Computed values

Within HSE06, Sb_{Se} (next to 2 Ba, 1 Ca and 3 Sr) in monoclinic CaSr2BaSe4 (P2/m, #10) (1 of 16 replaced) (remark: doubtful) is found to have a substitution energy E_sub of 3.61 eV.

The (100) surface plane of tetragonal ScCeSb (I4/mmm, #139) (8.8-Å-thick slab) was studied in PBEsol (remark: doubtful), where its net magnetization equals 0.75 μB/atom.

Within PET-OMAD-S (machine-learned potential), the (100) surface plane of tetragonal GaZnTiHf (I-4m2, #119) (6.2-Å-thick slab) is found to have a surface energy per unit area of 1.74 J/m^2.

triclinic Na2Ge3P3 (P-1, #2) was studied in HSE06, where its calculated largest eigenvalue gap in the neighborhood of the Fermi level equals 1.762 eV and its calculated highest occupied to lowest unoccupied eigenvalue gap equals 1.762 eV.